O3 adsorption complex on graphite(0001), molecularly adsorbed at 0.77 per nm² / RPBE-D3//r2SCAN+rVV10 / adsorption energy (negative if bound): -0.37 eV
gaseous SnCl4(SMe2), name: tetrachloro(dimethyl sulfide)tin / G0W0@ωB97X-D3(BJ)//ωB97X-D3(BJ) / binding energy of occupied level 1 (counted from the highest, with levels of like energy grouped): 10.4 eV
α-cristobalite SiO2(101) with 4.9 single silanols per nm², band of the O-H stretch of OH bonded to Hf (the 2nd highest in wavenumber of 3 such; one mode per cell) at the reacting site before the step Hf-O-H* + AlMe3 → Hf-O-AlMe2* + CH4 (earlier: HfCl4 binds at O-H and loses Cl as HCl, then H2O replaces the grafted group's Cl with OH, releasing HCl (three times)), 1.6 nm² cell / GGA-PBEsol (remark: such values missed their lab check in r2SCAN+rVV10) / harmonic wavenumber: 3752 cm-1
the reaction CO2* → CO* + O* on Al/Cu-terminated η2-CuAl(001) (axes b < c < a) / RPBE//rev-vdW-DF2 / activation barrier from the adsorbed reactant: 0.67 eV / energy of the transition state relative to the gas-phase reactant: -0.09 eV
monoclinic HfO2 (space group P21/c), S on O's site next to interstitial Cu, in its lowest form at each charge / r²SCAN (remark: not checked against measurements) / relaxation volume (charge +2, Fermi level at the valence band top): 11.2 Å³ / relaxation volume (charge +2, Fermi level at the conduction band bottom): 12.9 Å³
bare Cu2O(111) surface, surface O atom (bonded to H and 3 Cu; donating an H bond to O; 0.2 Å below the adsorbate-free surface's top heavy atom) beside reacted CF3COOH (split into C2F3O2 (on Cu) and H (on O)), at a coverage of 0.81/nm² / r2SCAN on r2SCAN+rVV10 geometries (remark: another termination may be more stable; the surface is metastable, as it has a lower form; includes a rearrangement of the slab; other products may be lower) / Bader charge of O (ground state): -1.22 e / Bader charge of O (with the core hole, counting its charge): -0.80 e
initially bare Au(100), after adsorbing 11.9 Cl per nm², 1.34 nm² cell / r2SCAN+rVV10 (remark: a rebuilt layer, which a real surface needn't reach; from a provisional projection) / mean ICOHP of the intact back bonds to Au before the modification (surface Au bonded to 1 Cl of the added atoms): -0.69 eV / mean ICOHP of the intact back bonds to Au after the modification (surface Au bonded to 1 Cl of the added atoms): -0.72 eV
single Fe atom adsorbed on clean NiAl(110) / transition-state theory on RPBE with r2SCAN+rVV10's prefactor (remark: the same calculation in r2SCAN+rVV10 missed its lab check on barriers) / rate per path of hopping in the easiest direction (25 °C): 660000 s⁻¹ / rate per path of hopping in the easiest direction (100 °C): 1.5e+07 s⁻¹ / rate per path of hopping in the easiest direction (250 °C): 5.2e+08 s⁻¹ / rate per path of hopping in the easiest direction (400 °C): 3.7e+09 s⁻¹
reaction RhO(Cp)* → Rh(Cp)* + O* on Rh(100) / RPBE//rev-vdW-DF2 (remark: this method puts whole depositions too far uphill; a bond is so stretched that an adsorbate may be little more than its pieces) / reaction energy (each species adsorbed separately): -0.52 eV
cubic Al (space group Fm-3m), N adatom on the (111) surface, unreconstructed vicinal (332), close-packed B-type steps (triangular microfacet), terrace width 13.1 Å, one N per 8.5 Å of step length, N in an fcc site at the step, bound to 2 step-edge and 1 terrace Al / GGA-PBEsol / height above the unrelaxed step edge: 0.76 Å / offset from the unrelaxed step edge towards the lower terrace: -0.79 Å / shortest N-Al distance: 1.84 Å
added sulfur atom in amorphous Ti42Si8N50, ensemble average over cells / r²SCAN (remark: not checked against measurements; the glass itself settled at a site, which makes this unsure; a most stable site has a host atom moved to another place, and a lower one may have been missed; a cell of the glass isn't fully settled; the settled glass's own saddles weren't calculated, which makes the barrier unsure; a site's energy may be too low, if the glass itself settled; a learned potential made the glass) / zero-point correction to the activation energy of diffusion: -0.01 eV
first intermediate in the aqueous cleavage of the Si-O bond of Si(OH)3-OAs(OH)2 (a cluster model of arsenic-doped oxide) by HF with HCl, 3 further explicit waters, etchant at 1 mol/L, its parts already together, associative path; at this point: adduct / ωB97M-V/SMD//B3LYP-D4 / Si-O Wiberg bond order (bond to the leaving group): 0.67 / intrinsic atomic orbital charge on the central Si: 1.91 e / intrinsic atomic orbital charge on the leaving O: -0.95 e / Si-F Wiberg bond order (new bond): 0.52
interstitial oxygen near the interface between amorphous Al2O3 and the underlying amorphous SiO2, 5.5 Å from interface 2 in a-Al2O3, bonded to 1 O for q = +2 and to 2 Al for q = -2 / HSE06 (remark: one site in one model; a metastable level; the defect moves or rebonds away from this site; not converged with the cell's size; its depth differs with its charge; this method missed its lab check) / transition level above valence band of amorphous Al2O3 (-1/-2): 1.86 eV / transition level below conduction band of amorphous Al2O3 (-1/-2): 3.58 eV / transition level above valence band of amorphous SiO2 (-1/-2): 2.35 eV / transition level below conduction band of amorphous SiO2 (-1/-2): 5.12 eV
single Zr atom adsorbed on clean ZrN(100) / r2SCAN+rVV10 (remark: the program warned about an electronic state) / distance to the nearest N atom (at its lowest site): 2.08 Å / height above the clean surface's outermost atom (at its lowest site): 2.02 Å / Bader charge (at its lowest site): 0.14 e / magnitude of its Hirshfeld spin moment (at its lowest site): 1.05 μB
cubic GaP (space group F-43m), Ni_i at the 30° Ga-core Shockley partial, Burgers vector 1/6⟨112⟩, line along ⟨110⟩, glide plane (111), core structure: glide set, with its core atoms paired along the line, one defect per 15.4 Å of line / HSE06 on r2SCAN geometries (remark: the same calculation in r2SCAN missed its lab check in Si) / binding energy to the dislocation (positive if they attract, charge 0): 0.58 eV
zircon (ZrSiO4), F_O-La_Zr associate, charge 0, atom: O with 1 Si at 1.60 Å, 1 Zr at 2.17 Å and 1 La at 2.31 Å, 2.3 Å from the defect / r²SCAN / Bader charge of O (ground state): -1.49 e / change in the Bader charge of O (from the perfect crystal): -0.01 e
amorphous In-Ga-Zn oxide (In:Ga:Zn = 1:1:2), Zn atom (bonded to 4 O; 3.51 Å from the defect) at an O vacancy (charge 0; the missing O was bonded to 1 Ga and 2 Zn; nearest metals Zn at 1.6 Å, Ga at 1.6 Å, Zn at 2.1 Å, Zn at 3.3 Å and Ga at 3.3 Å) / r²SCAN (remark: such values missed their lab check; a learned potential made the glass; includes a lasting rearrangement of the glass) / quadrupole coupling C_Q of ⁶⁷Zn: -15.1 MHz / field-gradient asymmetry η: 0.42
MoO2I2 adsorbed on Mo(110) precovered with 3.6 C2H5 per nm², 1.12 nm² cell / r2SCAN+rVV10//rev-vdW-DF2 (remark: the same calculation in rev-vdW-DF2 missed its lab check on clean surfaces; it may split as it lands) / change in adsorption energy from the clean surface (positive if weaker): 1.32 eV
amorphous In-Ga-Zn-O (In:Ga:Zn = 3:1:1), Zn atom (bonded to 4 O; 3.32 Å from the defect) at an O vacancy (charge +2; the missing O was bonded to 2 In and 1 Ga; nearest metals Ga at 2.1 Å, In at 2.2 Å, In at 2.3 Å, In at 3.2 Å and Zn at 3.3 Å) / r²SCAN (remark: such values missed their lab check; a learned potential made the glass; includes a lasting rearrangement of the glass) / quadrupole coupling C_Q of ⁶⁷Zn: 27.5 MHz / field-gradient asymmetry η: 0.30
a-SiBCN (8 at.% H, Si28B24N54C8H10 supercell), reaction Si-N + CH3OH → Si-OCH3 + H-N of one molecule with one Si-N bond, in the product state for one representative 1.78 Å Si–N bond, attacked Si initially coordinated by 4 N, leaving N by 3 Si at 111° and 122° to that bond / r2SCAN+rVV10 (remark: the glass is a bond-switching model) / Bader charge of the attacked Si: 3.10 e / Bader charge of the leaving N: -2.00 e / Bader charge of the molecule's O: -1.42 e / Bader charge of the transferred H: 0.46 e
the first transition state in the aqueous cleavage of the Si-H bond of Si(SiH3)3-H (a cluster model of silicon) by HF2⁻, 1 further explicit water, etchant at 1 mol/L, associative path; at this point: Si-F forms / ωB97M-V/SMD//B3LYP-D4 / Si-H Wiberg bond order (bond to the leaving group): 0.92 / intrinsic atomic orbital charge on the central Si: 0.28 e / intrinsic atomic orbital charge on the leaving H: -0.14 e / Si-F Wiberg bond order (forming bond): 0.20
BN (space group F-43m), Fe on B's site, charge -1, spin 2, about D2d symmetry, nucleus: N with 4 B at 1.56 to 1.59 Å, 3.0 Å from the atom with the most spin, mean of 8 alike / HSE06 / isotropic ¹⁴N hyperfine coupling a: 0.36 MHz / axial ¹⁴N hyperfine coupling b (A∥ = a + 2b): 0.21 MHz / quadrupole coupling eQVzz/h of ¹⁴N: -0.19 MHz / field-gradient asymmetry η: 0.80 / net spin on the atom (in its Voronoi cell): 0.005 electrons / net s spin on the atom (in its PAW sphere): 0.001 electrons
cluster of 6 Mo atoms on the bare monoclinic ZrO2(-111) surface, lowest-energy isomer identified, without surface reaction / r2SCAN+rVV10 (remark: this method missed its lab check; rests on an intact structure that is metastable against reacting with the surface) / binding energy per atom against isolated adatoms (positive if bound): 2.43 eV / energy to detach one atom as an isolated adatom: 3.07 eV
formation of HCl and SiF3(OSiH3) from SiF3(SiH3) and HOCl in aqueous solution, undissociated species, c = 1 mol/L, pure H2O as implicit solvent only / DLPNO-CCSD(T)/CBS//B3LYP-D4 plus ωB97M-V/SMD solvation (remark: checked against only a few measurements) / Gibbs energy of reaction at 25 °C: -457.4 kJ/mol